According to r2SCAN+U shifted to the HSE06 gap, PbMnIrO6 (P-31c) has a calculated optical absorption onset relative to E_g of 0.38 eV, a direct-transition absorption onset at α = 10 × 10⁴ cm⁻¹ of 1.35 eV and a theoretical maximum power conversion efficiency of a 0.5 μm thick solar cell from direct absorption of 17.0 %.

At the r2SCAN+U level, trigonal CoAlPaO6 (P312) shows a valence-band separation E_v1 − E_v2 within the VBM spin channel of 0.04 eV.

According to r2SCAN+rVV10, tetragonal Rb2TeI6 (P4/mnc) has a conduction-band effective mass parallel to the ab plane of 0.55 m0 and an electron effective mass along c of 0.44 m0.

According to DFT-r2SCAN, orthorhombic CaYGa2 (Amm2) has an elastic shear modulus of 39.1 GPa, a modulus of elasticity of 95.0 GPa, a Poisson's ratio (μ) of 0.21, a theoretical density of 4.48 g cm⁻³, a bulk modulus (K) of 55.3 GPa and a universal anisotropy index (5G_V/G_R + K_V/K_R − 6) of 0.27.

According to r2SCAN+rVV10, Rb2RuBr4Cl2 (C2/m) has a ΔE_hull of 33 meV atom⁻¹, an E_coh per atom of 3.15 eV per atom and a theoretical density of 4.14 g cm⁻³.

At the DFT-r2SCAN level, monoclinic KSmP2S6 (P2_1) shows a bulk/shear modulus ratio of 1.69, a speed of sound (longitudinal) of 3.57 km/s, a speed of sound (transverse waves) of 2.06 km/s, an average sound speed v_avg of 2.28 km/s, a Debye temperature θ_D of 234 K and a κ_L,min of 0.51 W/m·K.

At the r2SCAN+rVV10 level, monoclinic C7H17NaO10 (P2_1) shows a bulk/shear modulus ratio of 2.43, a speed of sound (longitudinal) of 4.73 km/s, a speed of sound (transverse waves) of 2.44 km/s, an average sound speed v_avg of 2.73 km/s, a Debye temperature θ_D of 406 K and a κ_L,min of 1.3 W/m·K.

According to DFT-r2SCAN, tetragonal Ca2AgAu4Ge3 (P-4m2) has a mean Bader atomic volume of calcium of 14.6 Å³, a mean Bader atomic volume of silver of 19.9 Å³, a mean Bader atomic volume of gold of 25.4 Å³ and a mean Bader atomic volume of germanium of 19.2 Å³.

At the DFT-r2SCAN level, monoclinic Na3Cr2PuS6 (C2/m) shows an electron density-of-states effective mass of 1.2 m0, a conduction band effective density of states N_c at 300 K of 3.4e+19 cm^-3, a CB1–CB2 separation within the CBM spin channel of 0.16 eV, an energy separation to the opposite-spin conduction band minimum of 0.67 eV, a hole effective mass m_h* of 3.9 m0 and a density of states effective mass of holes of 3.1 m0.

According to DFT-r2SCAN, Sc3Sn (P63/mmc) has a mean Bader atomic volume of scandium of 17.0 Å³ and a mean Bader atomic volume of tin of 40.2 Å³.

According to r2SCAN+rVV10, NaTl2PaS4 (P2/m) has a V_zz at the Na nucleus of -0.33 ×10²¹ V/m², an EFG asymmetry parameter η at the Na site of 0.84, an absolute value of the nuclear quadrupole coupling constant of sodium of 0.835 MHz, a highest ν_NQR(Na) of 0.464 MHz, a V_zz at the Pa nucleus of 25.8 ×10²¹ V/m² and an EFG asymmetry parameter η at the Pa site of 0.76.

According to r2SCAN+U, Tl2FeP2O6 (C2/m) has a critical temperature for antiferromagnetic order of 5.4 K, a mean-field critical temperature of 7.5 K, a Curie-Weiss temperature θ_CW of -8.3 K, a bandwidth of the spin-wave dispersion of 1.1 meV, a maximum spin wave speed c_max of 1.0 km/s and a lowest magnon velocity of 0.32 km/s.